DFT results

We ran MACE-MPA-0+D3(BJ) (machine-learned potential) on a neutral hafnium monovacancy in HfS₄Sn (P3̄m1, No. 164) (24-atom supercell, elemental reference states) and found that its E_form is 7.33 eV. We ran PET-OMat-S+D3(BJ) (machine-learned potential) on neutral antisite sulfur on the molybdenum sublattice (next to 3 S and 3 Se) in ordered MoS₀.₅Se₁.₅ (P3m1, No. 156) (24-atom supercell, elemental reference states) and found that its E_form is 5.26 eV. When a neutral Ta vacancy in HfTa2C3 (Immm) (30-atom cell, from the pure elements) is calculated with AM05 (remark: doubtful: it includes the strain energy of another functional's geometry), the E_form is 5.65 eV. We ran DFT (PBE) on a neutral interstitial boron atom in zirconium silicon telluride (ZrSiTe) (P4/nmm, No. 129) (24-atom supercell, elemental reference states) (remark: doubtful: it includes the strain energy of another functional's geometry) and found that its E_form is 2.33 eV. When a neutral cadmium monovacancy in ordered Mg₀.₅Cd₀.₅Te (P3m1, No. 156) (36-atom supercell, elemental reference states) is calculated with MACE-MPA-0 (machine-learned potential), the E_form is 1.48 eV. When a neutral Cd vacancy (site 1 of 3) in Cd3Zn3S5Se (P3m1) (36-atom cell, from the pure elements) is calculated with MACE-MPA-0 (machine-learned potential), the E_form is 3.00 eV. We ran DFT (PBE) on a neutral oxygen interstitial in GeO₈SiSn₂ (Cmm2, No. 35) (24-atom supercell, elemental reference states) (remark: doubtful: it includes the strain energy of another functional's geometry) and found that its E_form is 2.93 eV. When a neutral Pt-on-In antisite in PtIn2 (Fm-3m) (24-atom cell, In-rich) is calculated with MACE-MPA-0 (machine-learned potential), the E_form is 2.39 eV. When neutral antisite tellurium on the sulfur sublattice in SSb₂SeTe (R3m, No. 160) (35-atom supercell, elemental reference states) is calculated with DFT-LDA, the E_form is 0.85 eV. When a neutral zinc monovacancy in LaOPZn (P4/nmm, No. 129) (-2.4% biaxial strain in the (001) plane of the ordered structure, 32-atom supercell, referenced to the pure elements) is calculated with DFT (PBE) (remark: doubtful), the E_form is 1.63 eV. We ran DFT (PBEsol) on a neutral phosphorus monovacancy in wurtzite gallium monophosphide (Ga-rich limit, 36-atom supercell) and found that its E_form is 2.61 eV. We ran r2SCAN+SOC on neutral antisite gallium on the arsenic sublattice (next to 3 Ga and 1 In) in As₃Ga₂In₂Sb (R3m, No. 160) (32-atom supercell, elemental reference states) (remark: doubtful: it includes the strain energy of another functional's geometry) and found that its E_form is 1.52 eV. We ran DFT (PBEsol) on a neutral barium interstitial in As₉Ba₇Ga₄ (Pmmn, No. 59) (40-atom supercell, elemental reference states) (remark: doubtful) and found that its E_form is 1.12 eV. When a neutral silicon interstitial in Co₂NiSi₆ (I4/mmm, No. 139) (45-atom supercell, elemental reference states) is calculated with PBE+rVV10L (remark: doubtful: it includes the strain energy of another functional's geometry), the E_form is 2.50 eV. We ran DFT (PBEsol) on a neutral Cu interstitial in SbFeSe3 (R3) (30-atom cell, from the pure elements) and found that its E_form is 0.50 eV. We ran DFT (r2SCAN) on a neutral boron interstitial in yttrium hexaboride (YB₆) (Pm3̄m, No. 221) (Y-rich limit, 28-atom supercell) and found that its E_form is 4.38 eV. When neutral antisite indium on the gold sublattice in AuCuInLi (F4̄3m, No. 216) (32-atom supercell, elemental reference states) is calculated with SevenNet-l3i5 (machine-learned potential), the E_form is 0.59 eV. When a neutral interstitial hydrogen atom in ordered Mg₀.₅Cd₀.₅Se (P3m1, No. 156) (36-atom supercell, elemental reference states) is calculated with PET-OMat-S+D3(BJ) (machine-learned potential), the E_form is 1.56 eV. When a neutral tantalum monovacancy (site 3 of 3) in MoSe₈Ta₃ (P1, No. 1) (24-atom supercell, elemental reference states) is calculated with PBE+D3(BJ), the E_form is 4.01 eV. When a neutral indium monovacancy (site 2 of 3) in ordered In₁.₅Ga₀.₅O₃ (R3, No. 146) (40-atom supercell, elemental reference states) is calculated with SevenNet-0 (machine-learned potential), the E_form is 7.84 eV. We ran WC on a neutral carbon monovacancy in aluminium monoxycarbide (Al₂CO) (P6̄m2, No. 187) (32-atom supercell, elemental reference states) (remark: doubtful: it includes the strain energy of another functional's geometry) and found that its E_form is 4.29 eV. When a neutral Ag vacancy (site 2 of 2) in Ag2Cu3Se4 (P-43m) (36-atom cell, from the pure elements) is calculated with PET-OMat-S (machine-learned potential), the E_form is 0.05 eV. When a neutral barium monovacancy (site 2 of 2) in Ba₃HfNb₂O₉ (P4/mmm, No. 123) (30-atom supercell, elemental reference states) is calculated with MACE-MPA-0 (machine-learned potential), the E_form is 2.67 eV. We ran r2SCAN+SOC on a neutral titanium monovacancy in Mo₂Si₆Ti (C222, No. 21) (36-atom supercell, elemental reference states) (remark: doubtful: it includes the strain energy of another functional's geometry) and found that its E_form is 3.30 eV.